Computed values

Within RPBE//rev-vdW-DF2, the reaction RuO(OH)* → RuO* + OH* on Ru(10-11) (remark: this method puts whole depositions too far uphill) is found to have a reaction energy (each species adsorbed separately) of 0.21 eV.
The reaction O-H* + HfCp(NMe2)3 → O-Hf(C5H5)(NMe2)2* + HNMe2 (HfCp(NMe2)3 = (cyclopentadienyl)tris(dimethylamido)hafnium) at a full inhibitor layer of bis(dimethylamino)dimethylsilane (bound by SiMe2(NMe2)2 + H* → SiC4H12N* + C2H7N; 2.1 per nm²) on OH-terminated amorphous SiO2 (4.1 OH nm⁻²) (A = 1.45 nm² per cell) was studied in rev-vdW-DF2//r2SCAN+rVV10 (remark: not checked against measurements; includes a rearrangement of the surface; one patch of a glass that a learned potential made; the slab has a lower form), where its reaction energy (from the separated reactants to the adsorbed products) equals -0.58 eV and its reaction energy (from the separated reactants to the separated products) equals -0.31 eV.
the reaction Al(CH3)3* + TiCl4* → Al(CH3)3Cl* + TiCl3* on the Al-terminated Al3Ti(110) surface was studied in rev-vdW-DF2 (remark: this method puts whole depositions too far uphill), where its reaction energy (each species adsorbed separately) equals 0.67 eV.
Within rev-vdW-DF2, cyclo[C(CHCH)CCHCHCH]_ads → cyclo[C(CCH)CCHCHCH]_ads + H_ads at the rhodium (211) surface (remark: not checked against measurements) is found to have a reaction energy (each species adsorbed separately) of -0.21 eV.
Within r2SCAN+rVV10//rev-vdW-DF2, the reaction Ti(cyclo[CCHCHCHCH])(N(CH3)2)3* → Ti(N(CH3)2)3* + cyclo[CCHCHCHCH]* on Si-terminated C49-TiSi2(021) (axes a < c < b) (remark: this method puts whole depositions too far uphill) is found to have a reaction energy (each species adsorbed separately) of -0.35 eV.
Within RPBE//rev-vdW-DF2, the reaction H2* → 2 H* on Ni/Si-terminated NiSi(111) precovered with 10.4 Si per nm² (in-plane cell area 1.16 nm²) (remark: not checked against measurements) is found to have a reaction energy (each species adsorbed separately) of -1.18 eV.
the Cl-transfer step from adsorbed SiCl2 to the Mo(111) surface, SiCl2* → SiCl* + Cl* was studied in rev-vdW-DF2 (remark: not checked against measurements), where its reaction energy (each species adsorbed separately) equals -1.22 eV.
the reaction Ir(cyclo[CCHCHCHCH])(C2H4)2* → Ir(C2H4)2* + cyclo[CCHCHCHCH]* on Ir(211) was studied in RPBE//rev-vdW-DF2 (remark: this method puts whole depositions too far uphill), where its reaction energy (each species adsorbed separately) equals 0.18 eV.
Within r2SCAN+rVV10, the reaction Si-N + HF → Si-F + H-N of one molecule with one Si-N bond in amorphous SiN:H network in which H makes up 20% of the atoms (Si44N62H26 cell) (one bond chosen as representative, 1.76 Å long, coordination 4 N at the attacked Si and 3 Si at the leaving N, angles to the bond at that N 120° and 122°) (remark: this method missed its lab check on reaction energies; the glass is a bond-switching model; other bonds change too; the attacked bond doesn't fully break) is found to have a reaction energy (from the free gas and the empty glass, negative if favourable) of 0.48 eV.
the reaction Ti(CH3CH(CH3)O)2(NH2)* → Ti(CH3CH(CH3)O)(NH2)* + CH3CH(CH3)O* on N/Ti-terminated TiN(100) was studied in optB88-vdW//rev-vdW-DF2 (remark: this method puts whole depositions too far uphill), where its reaction energy (each species adsorbed separately) equals 0.90 eV.
Within RPBE//rev-vdW-DF2, the conversion of adsorbed Al(C2H5)3Cl and adsorbed Ir(CO)3 into adsorbed Al(C2H5)2Cl and adsorbed Ir(C2H5)(CO)3 on Al/Ir-terminated IrAl(110) (remark: this method puts whole depositions too far uphill; a bond is so stretched that an adsorbate may be little more than its pieces) is found to have a reaction energy (each species adsorbed separately) of -1.02 eV.
Within HSE06-D3(BJ)//r2SCAN+rVV10, the reaction O-H* + Ru(EtCp)2 → O-Ru(EtCp)* + EtCpH (Ru(EtCp)2 = bis(ethylcyclopentadienyl)ruthenium) at a full inhibitor layer of butanethiol (bound by BuSH + OH* → C4H9S* + H2O; 2.7 per nm²) on OH-terminated amorphous TiO2 (4.1 OH nm⁻²) (A = 1.46 nm² per cell) (remark: not checked against measurements; one patch of a glass that a learned potential made) is found to have a reaction energy (from the separated reactants to the adsorbed products) of 0.79 eV.
the reaction Si2* → 2 Si* on Al-terminated RuAl(100) was studied in RPBE//rev-vdW-DF2 (remark: not checked against measurements), where its reaction energy (each species adsorbed separately) equals -0.02 eV.
Within rev-vdW-DF2 on r2SCAN+rVV10 geometries, the reaction S-S + HF → S-F + H-S of one molecule with one S-S bond in amorphous GeS2 (lowest found in a search over such bonds) (remark: the same calculation in r2SCAN+rVV10 missed its lab check on reaction energies; a learned potential made the glass) is found to have a reaction energy (from the free gas and the empty glass, negative if favourable) of 0.82 eV.
Within r2SCAN+rVV10//rev-vdW-DF2, the elementary step Al(acac)(CH3CH(CH2)CH3)2* → Al(CH3CH(CH2)CH3)2* + acac* over RhAl(110) with mixed Al/Rh termination (acac: acetylacetonate) (remark: this method puts whole depositions too far uphill) is found to have a reaction energy (each species adsorbed separately) of 0.45 eV.
the reaction Ti(CH3CH(CH2)CH3)(N(CH3)2)2Cl* + H* → Ti(N(CH3)2)2Cl* + CH3CH(CH3)CH3* on Al-terminated γ-TiAl(110) was studied in rev-vdW-DF2 (remark: this method puts whole depositions too far uphill), where its reaction energy (each species adsorbed separately) equals -0.49 eV.
Within rev-vdW-DF2, the CH3N(CH3)CHC(CH2)O* + O* → CH3N(CH2)CHC(CH2)O* + OH* step on the (111) surface of Cu (remark: not checked against measurements) is found to have a reaction energy (each species adsorbed separately) of -0.10 eV.
the reaction Cu(P(CH3)3)(acac)* + H* → Cu(P(CH3)3)* + Hacac* on Al-terminated θ-CuAl2(001) (Hacac: acetylacetone (enol), acac: acetylacetonate) was studied in r2SCAN+rVV10//rev-vdW-DF2 (remark: this method puts whole depositions too far uphill; a bond is so stretched that an adsorbate may be little more than its pieces), where its reaction energy (each species adsorbed separately) equals 0.16 eV.
Within r2SCAN+rVV10//rev-vdW-DF2, the Mo(OH)* ⟶ Mo* + OH* dissociation on the Si-terminated (110) facet of Mo3Si (remark: this method puts whole depositions too far uphill) is found to have a reaction energy (each species adsorbed separately) of 0.57 eV.
The reaction O-H* + MoOCl4 → O-MoOCl3* + HCl at a full inhibitor layer of aniline (bound by aniline + OH* → C6H6N* + H2O; 4.5 per nm²), less one molecule per cell, on amorphous Al2O3 with 7.2 OH per nm² (1.11 nm² cell) was studied in HSE06-D3(BJ)//r2SCAN+rVV10 (remark: not checked against measurements; one patch of a glass that a learned potential made; the slab has a lower form), where its reaction energy (from the separated reactants to the separated products) equals 0.56 eV.
The reaction OH* + H2 → H* + H2O on amorphous WO3 with 4.1 OH per nm² (a model of tungsten's native oxide) (1.46 nm² cell) was studied in rev-vdW-DF2//r2SCAN+rVV10 (remark: not checked against measurements; one patch of a glass that a learned potential made), where its reaction energy (from the separated reactants to the separated products) equals 1.17 eV.
the reaction NbH3(Cp)* → NbH2(Cp)* + H* on Si-terminated NbSi2(10-12) was studied in RPBE//rev-vdW-DF2 (remark: this method puts whole depositions too far uphill; the surface itself rearranges), where its reaction energy (each species adsorbed separately) equals -0.60 eV.
the CH3NC(CH3)NCH2* + O* → CH3NC(CH3)NCH* + OH* step on the (111) surface of Ni was studied in r2SCAN+rVV10//rev-vdW-DF2 (remark: not checked against measurements), where its reaction energy (each species adsorbed separately) equals 0.00 eV.
The etch step (*Si)SiCl3 → *SiCl + SiCl2(g) (SiCl2 leaving; once the site has reacted with 2 Cl2; Ge in place of one of the site's Si neighbours) on Si(100)(2×1)-Cl, one Cl atop each dimer atom (surface area of 1.18 nm² per cell) was studied in r2SCAN+rVV10 (remark: not checked against measurements; includes the strain of a crowded layer), where its reaction energy (to the separated products, at the best site found) equals 0.80 eV and its reaction energy (to the adsorbed products, before desorption) equals 0.69 eV.
Within HSE06-D3(BJ)//r2SCAN+rVV10, the reaction O-H* + RuCp2 → O-Ru(C5H5)* + CpH (RuCp2 = bis(cyclopentadienyl)ruthenium) on OH-terminated amorphous HfO2 (6.7 OH nm⁻²) (A = 1.19 nm² per cell) (remark: not checked against measurements; one patch of a glass that a learned potential made) is found to have a reaction energy (from the separated reactants to the adsorbed products) of 0.44 eV, a reaction energy (from the separated reactants to the separated products) of 1.58 eV, a reaction energy (from the separated reactants to the separated products, with the surface annealed) of 1.21 eV and a desorption energy of the gaseous product of 1.13 eV.
The reaction N-H* + SiCl4 → N-SiCl3* + HCl on NH2/OH/NH-terminated amorphous Si2N2O (1.7, 3.4 and 3.4 groups/nm², respectively) (A = 1.18 nm² per cell) was studied in ωB97M-V//r2SCAN+rVV10 (remark: not checked against measurements; its edge-sharing tetrahedra may be unusually reactive; one patch of a glass that a learned potential made; the slab has a lower form), where its reaction energy (from the separated reactants to the separated products) equals -0.20 eV.
The reaction Ga-O + HF → Ga-F + H-O of one molecule with one Ga-O bond in vitreous InGaZnO4 (attack on Ga with 5 O ligands, at one bond of length 2 Å selected for a low TS, leaving O attached to 2 Ga and 2 In at 93°, 100° and 121° relative to the bond) was studied in rev-vdW-DF2 on r2SCAN+rVV10 geometries (remark: the same calculation in r2SCAN+rVV10 missed its lab check on reaction energies; a learned potential made the glass; other bonds change too; the search is unsure in glasses with a metal; the molecule splits at another bond first; the attacked bond doesn't fully break), where its reaction energy (from the free gas and the empty glass, negative if favourable) equals -0.80 eV.
CH2N(ads) → HCN(ads) + H(ads) on TiSi(210) (Si termination, b < c < a setting) was studied in r2SCAN+rVV10//rev-vdW-DF2 (remark: not checked against measurements), where its reaction energy (each species adsorbed separately) equals 0.51 eV.
Within RPBE//rev-vdW-DF2, the elementary step CH3OH* + * → CH3O* + H* on Al3Ta(110) with Al termination (remark: not checked against measurements) is found to have a reaction energy (each species adsorbed separately) of -0.66 eV.
Within optB88-vdW//r2SCAN+rVV10, the reaction PhPO3H2 → C6H6O3P* + H* (by O-H scission; PhPO3H2 = phenylphosphonic acid) on pristine W(110) (A = 1.13 nm² per cell) (remark: not checked against measurements) is found to have a reaction energy (from the separated reactants to the adsorbed products, with the surface annealed) of -5.31 eV.
The reaction N-H* + MoO2Cl2 → N-MoO2Cl* + HCl at a full inhibitor layer of butyltrihydroxysilane (bound by Si(nBu)(OH)3 + NH2* → SiC4H11O3* + NH3; 3.4 per nm²) on amorphous Si3N4 with 4.3 NH2 and 4.3 NH per nm² (1.16 nm² cell) was studied in optB88-vdW//r2SCAN+rVV10 (remark: not checked against measurements; its edge-sharing tetrahedra may be unusually reactive; one patch of a glass that a learned potential made; other bonds change too; the slab has a lower form), where its reaction energy (from the separated reactants to the adsorbed products) equals 0.69 eV.
Within PBE0-D3(BJ) on r2SCAN+rVV10 geometries, the reaction Si-CH3 + H2 → Si-H + CH4 of one molecule with one Si-CH3 bond in hydrogenated amorphous silicon carbonitride (SiCN:H) with 39% H (modelled as Si36N22C28H54) (at one 1.87 Å bond picked as typical, with the attacked Si bonded to 1 H and 3 C, and the leaving C to 3 H and 1 Si at angles of 105°, 113° and 114° to the bond) (remark: the same calculation in r2SCAN+rVV10 missed its lab check on reaction energies; the glass is a bond-switching model) is found to have a reaction energy (from the free gas and the empty glass, with the by-product removed to the gas, negative if favourable) of -0.25 eV.